Computed values

## bare (0001) surface of α-Al<sub>2</sub>O<sub>3</sub>, surface Al atom (bonded to 3 O, and to Cl of the adsorbate; 0.2 Å above the adsorbate-free surface's top heavy atom; one of 2 alike) beside intact adsorbed SiH2Cl2, coverage 0.73 per nm²
PBEsol ΔSCF on r²SCAN+rVV10 geometries results
remark: its lab check passed, but had no case like this; at best metastable, as a reacted form is lower
aluminum 2p3/2 core-electron binding energy shift (ΔCEBE) from the same level in the substrate: 0.29 eV

## pristine AlN (10-10) facet, surface Al atom (bonded to 4 N; 0.8 Å below the surface's top heavy atom; one of 6 alike)
HSE06 ΔSCF on r²SCAN+rVV10 geometries results
remark: its lab check passed, but had no case like this
aluminum 2p3/2 core-electron binding energy shift (ΔCEBE) from the same level in the substrate: -0.38 eV

## pristine RuAl (110) facet, surface Al atom (bonded to 6 Ru and 4 Al, and to Cl of the adsorbate; 0.1 Å below the adsorbate-free surface's top heavy atom; one of 3 alike) beside reacted Si2Cl6 (split into Cl3Si2 (on Ru) and 3 × Cl (on Al and Ru)), coverage 1.00 per nm²
RPBE ΔSCF on r²SCAN+rVV10 geometries results
remark: its lab check passed, but had no case like this; other products may be lower
aluminum 2p3/2 core-electron binding energy shift (ΔCEBE) from the same level in the substrate: 0.60 eV

## pristine NiAl (110) facet, surface Al atom (bonded to 6 Ni and 2 Al, and to N of the adsorbate; 0.2 Å above the adsorbate-free surface's top heavy atom) beside intact adsorbed aniline, coverage 1.08 per nm²
PBEsol ΔSCF on r²SCAN+rVV10 geometries results
remark: its lab check passed, but had no case like this
aluminum 2p3/2 core-electron binding energy shift (ΔCEBE) from the same level in the substrate: 0.30 eV